Computed values

MoCrB (space group I4/mcm), substitutionally disordered alloy by DFT-r2SCAN => volume 10.8 Å³/atom
CaAl<sub>2</sub>Ga<sub>2</sub>O<sub>7</sub> (space group C2/c), substitutionally disordered alloy by DFT-r2SCAN => volume 13.0 Å³/atom
ZnO<sub>1−x</sub>S<sub>x</sub> (x = 0.031) (space group F-43m), substitutionally disordered alloy by DFT-r2SCAN => volume 12.0 Å³/atom
Zr<sub>6</sub>ON<sub>2</sub> (space group Pnnm) by DFT-r2SCAN => volume 16.1 Å³/atom
Sr<sub>2</sub>CuInO<sub>3</sub>S (space group P4/nmm) by DFT-r2SCAN => volume 16.2 Å³/atom
BiAs<sub>2</sub> (space group C2/m) by r2SCAN+rVV10 => volume 27.5 Å³/atom
Ti<sub>2</sub>Se<sub>2</sub>S (space group R-3m) by r2SCAN+rVV10 => volume 19.1 Å³/atom
2H-WTe<sub>2</sub> by r2SCAN+rVV10 => volume 25.7 Å³/atom
Pt0.633Ag0.367S (space group P42/mmc), random alloy by DFT-r2SCAN => volume 20.1 Å³/atom
Y<sub>x</sub>Ho<sub>1−x</sub>N (x = 0.492) (space group Fm-3m), substitutionally disordered alloy by DFT-r2SCAN => volume 14.5 Å³/atom
Y<sub>x</sub>Ho<sub>1−x</sub>N (x = 0.246) (space group Fm-3m), substitutionally disordered alloy by DFT-r2SCAN => volume 14.4 Å³/atom
W<sub>1−x</sub>Nb<sub>x</sub> (x = 0.25) (space group Im-3m), substitutionally disordered alloy by DFT-r2SCAN => volume 16.3 Å³/atom